DFT results

With OFR2, we obtain for a neutral vacancy on the Sr sublattice (V$_{Sr}$) (site 2 of 4) in orthorhombic Sr$_6$IrRh (space group Amm2) (24-atom cell) a density of states within about 0.4 eV of the Fermi level of 0.615 states/eV per atom. With SevenNet-l3i5 (machine-learned potential), we obtain for rhombohedral YAgOSe (11-20) (space group R-3m) (7.9 Å film) a surface energy of 0.44 J/m². Calculations on a neutral Sc-on-Ga antisite (Sc$_{Ga}$) in tetragonal ScTi$_2$Ga$_4$ (space group I4/mmm) (28-atom cell, from the pure elements) with DFT-r2SCAN yield a formation energy of 1.48 eV. With r2SCAN+rVV10, we obtain for a Mn atom occupying a Rh lattice site (Mn$_{Rh}$) (site 1 of 2) in tetragonal IrRh$_3$ (space group I4/mmm) (1 in 24) (remark: doubtful) a net spin moment of the cell of 3.679 μB. Calculations on tetragonal CoPt$_4$Pd (space group P4/mmm) with DFT-r2SCAN yield a lattice constant a of 2.737 Å, a lattice constant c of 11.71 Å, a density of 17.90 g/cm³, a mean distance to the nearest neighbour of 2.683 Å and a shortest distance between two atoms of 2.630 Å. With rev-vdW-DF2, we obtain for tetragonal SrAuP (100) (space group I4$_1$md) (4.3 Å film) an ionization energy of 2.35 eV. With TM, we obtain for a neutral Ga-on-Sb antisite (Ga$_{Sb}$) in trigonal Y$_6$GaSb$_2$ (space group P31m) (27-atom cell, from the pure elements) (remark: doubtful: it includes the strain energy of another functional's geometry) a formation energy of 1.52 eV. With DFT-PBEsol, we obtain for a (100) film of Pr2Pt2In (about 8 Å thick, with La for the outermost Pr) a work function of 2.79 eV. Calculations on a B atom occupying a C lattice site (B$_{C}$) in orthorhombic Si$_4$CGe$_3$ (space group Pmm2) (1 in 4) with DFT-r2SCAN yield a substitution energy of -0.55 eV. With DFT-r2SCAN, we obtain for a neutral vacancy on the S sublattice (V$_{S}$) (site 7 of 7) in monoclinic Mg$_4$Zn$_4$S$_7$Se (space group Pm) (32-atom cell, from the pure elements) a formation energy of 4.48 eV. With SCAN+rVV10, we obtain for a neutral native In interstitial (In$_{i}$) in tetragonal Ag$_9$In$_2$Ga (space group P4/mmm) (24-atom cell) (remark: doubtful) a density of states within about 0.4 eV of the Fermi level of 0.260 states/eV per atom. Calculations on hexagonal Y$_2$CS (space group P6$_3$/mmc) with DFT-PBEsol yield a calculated gap between filled and empty levels of 0.000 eV. With PET-OMAD-S (machine-learned potential), we obtain for rhombohedral Pt$_2$Au$_3$ (space group R-3m) a formation energy of 0.03 eV per atom. Calculations on a neutral vacancy on the Bi sublattice (V$_{Bi}$) in tetragonal FeBiO$_4$ (space group I4$_1$md) (36-atom cell) with DFT-r2SCAN (remark: doubtful: the cells may be in different spin or electronic states, so their differences needn't come from the stated change) yield a mean outward shift of the defect site's first shell of neighbours of 0.107 Å and a largest shift of a host atom of 0.392 Å. With HSE06+D3(BJ), we obtain for a C atom occupying an In lattice site (C$_{In}$) (site 2 of 2) in triclinic In$_2$Te$_5$ (space group P1) (1 in 8) (remark: doubtful) a net spin moment of the cell of 0.000 μB and a largest spin moment on one atom of 0.000 μB. With HISS, we obtain for a (100) film of SrMnRhGe2 (about 8 Å thick) a calculated band gap of 0.00 eV.